Simulation summary

Within DFT (r2SCAN), Al-substituting Si at the [001] symmetric tilt Σ5 (310) grain boundary in CsCl-type RhAl (solute swapped for an Al atom 1.3 Å from the plane of the boundary, one per 0.84 nm² of boundary area) (remark: not checked against measurements) is found to have a segregation energy E_seg (zero: solute substituting in bulk RhAl, negative: bound) of -0.56 eV. Si replacing Rh at the coincidence interface of RhAl(110) with O-terminated α-quartz SiO₂(0001) (substituting at the Rh site of greatest compression, areal density one solute per 1.25 nm², 10:6 cell matching, rotation angle 0°, SiO₂ in-plane strains of 0.9% and -1.1%) was studied in DFT (r2SCAN) (remark: not checked against measurements; an idealized interface, with no sites tried inside the SiO2; the partner has distorted), where its segregation energy E_seg (zero: solute substituting in bulk RhAl, negative: bound) equals -1.18 eV.